Simulation summary

| formula | symmetry | method | result |
|---|---|---|---|
| Nd₃Pt₂ | R-3, No. 148 | r2SCAN | plasma frequency ω_p 2.07 eV; rms band velocity at the Fermi level 2.19 ×10⁵ m/s; electrical resistivity times electron MFP 27.6 ×10⁻¹⁶ Ω m²; lowest free-carrier plasma energy 2.03 eV; ω_p,max 2.09 eV; resistivity scaling figure of merit ρλ for the best axis 27.4 ×10⁻¹⁶ Ω m² |
| ScVO2Br2 | Pmm2 | r2SCAN+U+rVV10 | intralayer electron effective mass 2.5 m0; m*_DOS (electrons) 5.0 m0; effective density of states in the conduction band at 300 K 2.8e+20 per cm³; ΔE to next CB (same spin) 0.91 eV; m_h* 3.2 m0; in-plane hole mass 2.1 m0 |
| Li₆Mn₂O₇ | P-1, No. 2 | r2SCAN+U | antiferromagnetic transition temperature 25 K; mean-field transition temperature T_MF 84 K; Weiss temperature θ_W -34 K; magnon band width 14 meV; speed of the fastest magnons 4.1 km s⁻¹; smallest spin wave velocity 1.1 km s⁻¹ |
| C₁₆H₁₇NO₂S | P-1, No. 2 | r2SCAN+rVV10 | NN H–N separation 1.02 Å; NN C–H separation 1.08 Å; nearest-neighbour C–C distance 1.38 Å; NN O–S separation 1.44 Å |